Calculated properties

Sc₄RuCu₂Ga [R3̄m], germanium incorporated on the gallium sublattice (GeGa), 1 in every 4 substituted / HSE06 / energy of substitution: -0.46 eV